{"formula": "hexagonal Ti₃Pt₂CoAl₃", "sg": "P6̄2m", "xc": "MACE-MPA-0 (machine-learned potential)", "mean atomic volume [Å^3/atom]": 15}
{"formula": "rhombohedral La₂ZnPdO₆", "sg": "R3̄", "xc": "optB86b-vdW", "electron effective mass m* [m0]": 1.54}
{"formula": "trigonal Pd₂AuSn₂", "sg": "P3̄m1", "xc": "AM05", "mean atomic volume [Å^3/atom]": 19}
{"formula": "tetragonal Ga₆AlAs₇", "sg": "I4̄m2", "xc": "DFT-PBEsol", "mean atomic volume [Å^3/atom]": 23}
{"formula": "2H-SiC", "case": "uniaxially strained by -1.2% along [11̄00]", "xc": "Tersoff (force field)", "elastic strain energy [meV/atom]": 2.125, "uniaxial stress (tension positive) [GPa]": -5.483}
{"formula": "tetragonal Sr₃Al₂O₆", "sg": "I4/mmm", "xc": "PET-MAD-S 1.6+D3(BJ) (machine-learned potential)", "C44 [GPa]": 76.88, "Poisson's ratio νH in the Hill approximation": 0.251, "longitudinal wave velocity of the polycrystalline aggregate [km s⁻¹]": 6.927, "transverse acoustic velocity vT in polycrystalline form [km s⁻¹]": 3.994, "Debye temperature from elastic wave velocities [K]": 565.2}
{"formula": "rhombohedral NaAuF₆", "sg": "R3̄", "xc": "r²SCAN+D3(BJ)-ATM", "ΔHf [eV atom⁻¹]": -1.6}
{"formula": "cubic ScCdPd₄", "sg": "F4̄3m", "xc": "DFT-HSE06", "bulk modulus B [GPa]": 137}